At the r2SCAN meta-GGA level, Mg2TlZn (F-43m) shows a calculated VBM–CBM gap of 0.00 eV.